First-principles data

LaAgOS [P4/nmm] was studied in r2SCAN meta-GGA, where its average on-site force constant of Ag equals 47 N/m, its average on-site force constant of La equals 177 N/m, its average on-site force constant of O equals 139 N/m and its average on-site force constant of S equals 75 N/m.
Within r²SCAN+rVV10, ScCuSrTe$_2$Se [Cmcm, No. 63] (at 300 K) is found to have a lattice thermal conductivity along the a axis within a single 100 nm grain of 2.5 W m⁻¹ K⁻¹, a b-axis lattice thermal conductivity of a single 100 nm grain of 1.1 W m⁻¹ K⁻¹ and a κ$_L$ ∥ c (within one 100 nm grain) of 1.7 W m⁻¹ K⁻¹.
Within r2SCAN meta-GGA, PtSr$_2$H$_6$ [Cmce, No. 64] (at 300 K) is found to have a lattice thermal conductivity κ$_L$ in the a direction of 2.5 W m⁻¹ K⁻¹, a κ$_{ph}$ ∥ b of 2.3 W m⁻¹ K⁻¹ and a κ$_L$ along c of 2.5 W m⁻¹ K⁻¹.
Within r2SCAN meta-GGA, CoCaN [P4$_2$/mmc, No. 131] (at 300 K) is found to have a phonon frequency at 50% of cumulative κ$_{lat}$ (grain size 100 nm) of 157 cm^-1 and a phonon frequency at 90% of cumulative κ$_{lat}$ (grain size 100 nm) of 321 cm^-1.
Cu2Co(AsO4)2 [P-1] was studied in r²SCAN+U and HSE06, where its maximum polar LO phonon wavenumber equals 927 cm^-1.
Within PBEsol + SOC, PdAu2Zn2 [R-3m] is found to have a ħω_p,a of 7.2 eV and a plasma energy along the c axis of 5.0 eV.
α-CaH$_2$ was studied in r2SCAN meta-GGA, where its distance between the nearest calcium and hydrogen atoms equals 2.24 Å.
Ga$_2$Ag$_2$TeSe$_3$ [C2, No. 5] was studied in r²SCAN+rVV10, where its energy above the ground-state hull equals 12 meV per atom, its atomization energy per atom equals 3.33 eV/atom, its crystallographic density D$_x$ equals 5.79 g/cm3 and its ΔH$_f$ (incl. SOC) equals -0.449 eV/atom.
RhSnSbO6 [P42nm] was studied in r²SCAN + SOC (remark: The undoped crystal's own electrons and holes change the coefficient by 10 μV/K or more up to 10¹⁸ per cm³ at 900 K, and the second set's often at heavier doping and lower temperature too. Those values hang on the gap, and on giving electrons and holes the same relaxation time. r2SCAN usually makes a gap too narrow. HSE06 gives these bands a gap of 2.64 eV; The holes are so heavy that they may hop rather than move in bands, which the calculation assumes), where its electrical conductivity per relaxation time σ/τ of the undoped material at 900 K equals 0.0066 ×10¹⁸ per Ω m s.
Holes in SrGeTeO$_6$ [P312, No. 149] was studied in HSE06 + SOC (remark: The holes are so heavy that they may hop rather than move in bands, which the calculation assumes), where its 900 K Seebeck coefficient when doped to 1e+18 carriers per cubic centimeter equals 918 μV K⁻¹, its 900 K Seebeck coefficient when doped to 1e+19 carriers per cubic centimeter equals 720 μV K⁻¹, its 900 K Seebeck coefficient when doped to 1e+20 carriers per cubic centimeter equals 522 μV K⁻¹ and its 900 K Seebeck coefficient when doped to 1e+21 carriers per cubic centimeter equals 324 μV K⁻¹.
HfCa$_6$O$_8$ [Fm$\bar{3}$m, No. 225] was studied in r2SCAN meta-GGA, where its single-axis rms displacement u$_{rms}$ (Ca, 298 K) equals 0.075 Å, its single-axis rms displacement u$_{rms}$ (Hf, 298 K) equals 0.057 Å and its single-axis rms displacement u$_{rms}$ (O, 298 K) equals 0.075 Å.
Pt$_2$La$_5$O$_{12}$ [C2/m, No. 12] was studied in r2SCAN meta-GGA, where its single-axis rms displacement u$_{rms}$ (La, 0 K) equals 0.032 Å, its single-axis rms displacement u$_{rms}$ (Pt, 0 K) equals 0.026 Å and its single-axis rms displacement u$_{rms}$ (O, 0 K) equals 0.056 Å.
MnZn$_3$Se$_4$ [P$\bar{4}$3m, No. 215] was studied in r2SCAN meta-GGA, where its average phonon frequency of the Zn atoms equals 142 cm^-1, its average phonon frequency of the Mn atoms equals 168 cm^-1 and its average phonon frequency of the Se atoms equals 155 cm^-1.
β-Ca$_3$N$_2$ was studied in r2SCAN meta-GGA (remark: without LO-TO splitting), where its highest phonon wavenumber at q = 0 (without LO–TO splitting) equals 441 cm^-1.
LaInO3 [P21/m] was studied in r2SCAN meta-GGA, where its single-axis rms displacement u$_{rms}$ (La, 0 K) equals 0.033 Å, its single-axis rms displacement u$_{rms}$ (In, 0 K) equals 0.034 Å and its single-axis rms displacement u$_{rms}$ (O, 0 K) equals 0.059 Å.
Within r²SCAN+U and HSE06, FeScF6 [R-3] is found to have an optical dielectric constant of 2.27, an ionic dielectric constant of 5.77, an index of refraction (n) of 1.51, an optical anisotropy Δn of 0.012, a R (below E$_g$) of 0.041 and an electronic dipole polarizability of 7.97 Å³ per formula unit.
VAg$_3$S$_4$ [Pmn2$_1$, No. 31] was studied in r2SCAN meta-GGA, where its max. longitudinal piezo coefficient e equals 0.36 C/m², its longitudinal d$_{max}$ equals 13.7 pC/N, its largest shear piezoelectric strain coefficient equals 22.2 pC/N, its magnitude of d$_h$ equals 4.7 pC/N, its effective g$_{33}$ along the optimum direction equals 102 mV m/N and its largest electromechanical coupling k_t² equals 1.0 %.
Within r²SCAN+U + SOC, NiCaO$_3$ [P6$_3$mc, No. 186] is found to have an electrical conductivity per relaxation time σ/τ of the undoped material at 900 K of 0.00046 ×10¹⁸ per Ω m s.
MgZnSi2As4 [I-4] was studied in r²SCAN + SOC, where its undoped thermopower S at 900 K with relaxation time inversely proportional to the DOS equals -338 μV K⁻¹.
Gd$_5$La$_3$O$_{12}$ [I2$_1$2$_1$2$_1$, No. 24] was studied in r2SCAN meta-GGA, where its largest phonon frequency in the Brillouin zone equals 565 cm^-1, its highest longitudinal-optic mode frequency at the Brillouin zone centre equals 561 cm^-1, its first moment of the normalized phonon density of states equals 273 cm^-1, its Debye temperature θ$_D$ from the average phonon frequency equals 523 K, its maximum phonon gap equals 38 cm^-1 and its phonon zero-point energy E$_{ZP}$ equals 50.7 meV per atom.
Zr$_3$O$_3$N$_2$ [Cmcm, No. 63] was studied in HSE06 hybrid DFT, where its optical dielectric constant equals 4.98, its index of refraction (n) equals 2.23, its optical anisotropy Δn equals 0.210, its R (below E$_g$) equals 0.145 and its electronic dipole polarizability equals 15.6 Å³ per formula unit.
Rb2As3 [Fmmm] was studied in r²SCAN+rVV10, where its single-axis rms displacement u$_{rms}$ (Rb, 298 K) equals 0.164 Å and its single-axis rms displacement u$_{rms}$ (As, 298 K) equals 0.171 Å.
Within PBEsol+U, Mo$_7$La$_7$O$_{30}$ [R$\bar{3}$, No. 148] (remark: without LO-TO splitting) is found to have a highest phonon wavenumber at q = 0 (without LO–TO splitting) of 858 cm^-1.
Ga$_6$Ta$_{10}$N [P$\bar{3}$1m, No. 162] was studied in r2SCAN meta-GGA, where its pressure dependence ∂ν$_i$/∂P of the highest-frequency vibration equals 3.4 cm-1/GPa, its Grüneisen constant of the highest-frequency vibration equals 1.46, its minimum of −∂ln ω$_i$/∂ln V over modes with ω$_i$ ≥ 50 cm-1 equals 1.46 and its bulk modulus of elasticity equals 208 GPa.